formula; system; functional; Bader charge on the adsorbate (net) [e]; ΔWF on adsorption [eV]; top harmonic vibrational frequency of the adsorbed species [1/cm]
H2O2 adsorbed on the (111) surface of Rh precovered with 2.5 Me-amd per nm²; 1.57 nm² cell, Me-amd: N,N'-dimethylacetamidinate; rev-vdW-DF2; -0.14; 0.29; 3168